Calculated properties

At the HSE06 ΔSCF on r2SCAN geometries level, an In atom (with a share of the trapped electrons; neighbours O at 2.09, 2.13 and 2.36 Å; nearest metal In at 2.74 Å; 2.5 Å from the defect) at an O vacancy holding one H (charge -1; as H on metal; the missing O was bonded to 2 In and 2 Zn; nearest metals Zn at 1.9 Å, In at 2.0 Å, In at 2.5 Å, Zn at 2.8 Å and In at 3.5 Å) in amorphous phase of InGaZnO4 (270 K/ps quench) (remark: not checked against measurements; a learned potential made the glass; metals trap two of the electrons, and in HSE06 such forms are almost never as stable as charge +1; includes a lasting rearrangement of the glass; without the cell's charged background, about 0.2 eV higher per unit of positive charge) shows an In 3d BE shift vs. mean In BE of the defect-free film of -0.06 eV.

At the r2SCAN level, an O atom (bonded to 1 In, 2 Ga and 1 Zn; 2.41 Å from the defect) at an O vacancy holding two H (charge 0; as two H on metals; the missing O was bonded to 2 In and 1 Ga; nearest metals In at 1.8 Å, Ga at 1.8 Å, In at 2.3 Å, Ga at 3.1 Å and Ga at 3.2 Å) in amorphous In-Ga-Zn oxide (In:Ga:Zn = 1:3:2) (remark: such values missed their lab check; a learned potential made the glass; the sign means little, as η is near 1) shows a C_Q(¹⁷O) of -4.02 MHz and an EFG tensor asymmetry of 0.96.

According to transition-state theory on rev-vdW-DF2//r2SCAN+rVV10, the reaction SiH2(NEt2)2 → C8H21N2Si* + H* (by C-H scission; SiH2(NEt2)2 = bis(diethylamino)silane) on bare Mo(110) (1.12 nm² cell, gas at 10 Pa) (remark: this method missed its lab check on sticking probabilities; crowded by its periodic images; with estimated vibrations) has a log10[k(250 °C)/s⁻¹] for the adsorbed precursor state reacting of 7.7.

According to PBEsol (partly with r2SCAN force constants) + T-matrix and Boltzmann transport, a N-for-O substitution (N_O) in rutile SnO2 (P4_2/mnm) (charge -1, defect conc. 1E20 cm-3, w/o free-carrier scattering) (remark: the same calculation in r2SCAN missed its lab check on dopants that give free carriers) has an average phonon-defect relaxation rate 1/τ at 1.5 THz, mass mismatch only of 0.00023 ns⁻¹, an average phonon-defect relaxation rate 1/τ at 2 THz, mass mismatch only of 0.00069 ns⁻¹, an average phonon-defect relaxation rate 1/τ at 3 THz, mass mismatch only of 0.0049 ns⁻¹, an average phonon-defect relaxation rate 1/τ at 4 THz, mass mismatch only of 0.028 ns⁻¹, an average phonon-defect relaxation rate 1/τ at 6 THz, mass mismatch only of 0.68 ns⁻¹ and an average phonon-defect relaxation rate 1/τ at 8 THz, mass mismatch only of 2.3 ns⁻¹.

At the scalar-relativistic r2SCAN level, a free pair of neutral krypton and tungsten atoms (in the lowest electronic state located) shows an energy of the second-lowest electron configuration found relative to the lowest at r = 0.45 Å of 0.51 eV, an energy of the second-lowest electron configuration found relative to the lowest at r = 0.5 Å of 0.98 eV, an energy of the second-lowest electron configuration found relative to the lowest at r = 0.6 Å of 0.90 eV, an energy of the second-lowest electron configuration found relative to the lowest at r = 0.7 Å of 0.86 eV, an energy of the second-lowest electron configuration found relative to the lowest at r = 0.8 Å of 0.83 eV and an energy of the second-lowest electron configuration found relative to the lowest at r = 0.9 Å of 0.81 eV.

At the optB88-vdW//r2SCAN+rVV10 level, the reaction Ru(dmbd)(CO)2* + H2 → Ru(dmbd)(CO)2(H2) (which leaves the surface) on amorphous HfO2 with 6.7 OH per nm², carrying the product of Ru(dmbd)(CO)3 → Ru(dmbd)(CO)2* + CO (1.19 nm² cell) (remark: not checked against measurements; one patch of a glass that a learned potential made; the precursor's own reaction is doubtful; the reference surface relaxed to a lower form) shows a ΔE_rxn (separated reactants → adsorbed products) of -0.11 eV, an E(separated products) − E(separated reactants) of 1.00 eV and a desorption energy of the gaseous by-product of 1.10 eV.

At the r2SCAN level, a Sb-for-Si substitution (Sb_Si) in beta-Si3N4 (total magnetic moment 1 μB for q = 0 and 0 μB for q = -1, metastable configuration at q = -1) (remark: one charge is never the lowest (negative U); such energies were too low in their lab check) shows a vertical emission energy for radiative capture of an electron by the defect in charge state 0 of 0.88 eV, a Franck-Condon photoionization energy for electron release from charge -1 of 3.08 eV, a vertical emission energy for recombination of a valence band hole with the defect in charge state -1 of 1.90 eV and a Franck-Condon photoionization energy for hole release from charge 0 of 4.10 eV.

At the PW6B95-D3(BJ)//ωB97X-D3(BJ) level, the gas-phase ligand exchange WF6 + Al(N(CH3)2)3 → W(N(CH3)2)F5 + Al(N(CH3)2)2F (remark: not checked against measurements) shows a TS enthalpy at 298 K relative to separated reactants (singlet pathway, step 1 of 2) of -11.8 kJ/mol.

According to r2SCAN on r2SCAN+rVV10 geometries, a C atom (in C8H20HfN2; bonded to 2 H, N and C; one of 4 alike) of the adsorbed product of the step O-H* + O-Hf(NEt2)3* → (O)2Hf(NEt2)2* + HNEt2 (earlier: Hf(NEt2)4 binds at O-H and loses NEt2 as HNEt2) on a-SiO2 (4.1 OH/nm²) (surface coverage 0.69 nm⁻²) (remark: one small patch, and a learned potential made the glass; the surface is metastable, as it has a lower form; the product may have lower forms) has a ground-state Bader charge of C of 0.37 e, a QTAIM charge of C in the presence of the core hole, including the hole's charge of -0.74 e, an adsorbate Bader electron gain in the core-hole state (overstates charge transfer) of 0.07 and a range of initial-state C 1s core-level shifts among like atoms (max − min) of 0.50 eV.

According to r2SCAN+rVV10, MoO2Cl2 adsorbed on AlN(0001) with 0.75 ML NH2 + 0.25 ML NH3 on the surface Al atoms (in-plane cell area 1.00 nm²) (remark: includes a surface proton's move; the polar slab has an unscreened field) has a μ_cell(after adsorption) − μ_cell(before adsorption), positive for the positive end outward of -1.58 e Å, a ZPVE contribution to the adsorption energy of 0.07 eV and a molar entropy of adsorption (harmonic) at 250 °C and 1 bar of -216 J/(mol K).

According to r2SCAN+rVV10, an isolated Al2O3(100) slab of 6 cation layers built from the θ phase (C2/m) (indexed on a 11.8 × 2.9 × 5.6 Å cell, 2×1 cell, with 2 × (O replaced by NH) on each face per 33 Å² cell) (remark: not checked against measurements) has an effective coordination number in cation layer 1 from the surface, averaged over both faces of 4.5, an effective coordination number in cation layer 2 from the surface, averaged over both faces of 4.9 and an effective coordination number in cation layer 3 from the surface, averaged over both faces of 4.9.

At the r2SCAN+rVV10 level, the band of the bend of SiH bonded to three Si (4 modes per cell) at the reacting site after the step SbH3(g) → SbH2* + H* (at two bonded surface atoms (bare Si and bare Si)) on otherwise hydrogen-terminated Si(110) surface (1.3 nm² per periodic cell) (remark: the product may have lower forms) shows an intensity-weighted harmonic frequency ΣI_iω_i/ΣI_i of 629 cm^-1 and a harmonic freq. (deuterated, H → D) of 473 cm^-1.